clean TiN (100) facet, reaction [C8H17S]* + MoO2Cl2 → Cl* + [C8H17S]MoO2Cl at a full inhibitor layer of 1-octanethiol (bound by OctSH → C8H17S* + ½ H2; 5.6 per nm²), 10 Pa gas pressure, 1.78 nm² cell
functional: transition-state theory on r²SCAN+rVV10
remark: not checked against measurements; from a constrained structure, not a true saddle; its electronic state is in doubt; the top is only an upper limit; the top may be a constrained point on the way into the layer; with estimated vibrations
log₁₀ of the Arrhenius prefactor for the surface reaction starting from the adsorbed state, in s⁻¹, at 400 °C: 12.2

clean (0001) surface of ruthenium, reaction [C6H6N]* + Hf(MeCp)2Me2 → Me* + [C6H6N]Hf(MeCp)2Me* (Hf(MeCp)2Me2 = dimethylbis(methylcyclopentadienyl)hafnium) at a full inhibitor layer of aniline (bound by aniline → C6H6N* + ½ H2; 1.9 per nm²), 10 Pa gas pressure, 1.57 nm² cell
functional: transition-state theory on r²SCAN+rVV10
remark: not checked against measurements; an unconfirmed saddle; with estimated vibrations
log₁₀ of the Arrhenius prefactor for the surface reaction starting from the adsorbed state, in s⁻¹, at 250 °C: 11.8
log10 of the rate constant from the adsorbed state in s⁻¹ at 250 °C: 10.3

bare Cu(111), reaction Ru(tmm)(CO)3 → Ru(tmm)(CO)2* + CO* (Ru(tmm)(CO)3 = tricarbonyl(trimethylenemethane)ruthenium) at a full inhibitor layer of butanethiol (bound by BuSH → C4H9S* + ½ H2; 6.1 per nm²), 1.48 nm² cell, gas at 10 Pa
functional: transition-state theory on r²SCAN+rVV10
remark: not checked against measurements; a structure isn't fully relaxed; a surface atom is drawn up, over an unknown barrier; from a constrained structure, not a true saddle; the inhibitors move aside, over an unknown barrier; with estimated vibrations
log₁₀ of the Arrhenius prefactor for the surface reaction starting from the adsorbed state, in s⁻¹, at 250 °C: 12.6
log10 of the rate constant from the adsorbed state in s⁻¹ at 250 °C: -28.4
log10 γ (γ = reaction probability per collision) at 250 °C: -44.0

clean (110) surface of tungsten, reaction Hf(NMe2)4 → Hf(NMe2)3* + NMe2* (Hf(NMe2)4 = tetrakis(dimethylamido)hafnium) at a full inhibitor layer of pentanenitrile (bound by BuCN → C5H8N* + ½ H2; 2.7 per nm²), 10 Pa gas pressure, 1.48 nm² cell
functional: transition-state theory on r²SCAN+rVV10
remark: not checked against measurements; with estimated vibrations
log₁₀ of the Arrhenius prefactor for the surface reaction starting from the adsorbed state, in s⁻¹, at 250 °C: 8.2
log10 of the rate constant from the adsorbed state in s⁻¹ at 250 °C: -8.1